Calculated properties

At the r2SCAN level, an ultrathin sheet of PbHfNP shows a density of states within about 0.2 eV of the Fermi level of 0.270 states/eV per atom. At the LAK level, a sheet of B2PN (+0.8% uniaxial strain along a shortest lattice vector) (remark: doubtful: the differences between the cells may be largely numerical noise or rounding) shows an electron effective mass of 0.60 m_e. According to MACE-MPA-0 (machine-learned potential), trigonal CoCu9Al2 (space group P-3m1, No. 164) (under an applied pressure of 2.5 GPa) has a volume of 12.0 Å³/atom. At the r²SCAN+rVV10 level, tetragonal HfZrN2 (space group P4/mmm, No. 123) shows a density of states within about 0.2 eV of the Fermi level of 0.295 states/eV per atom and a mean Fermi velocity of 10.64 10⁵ m/s.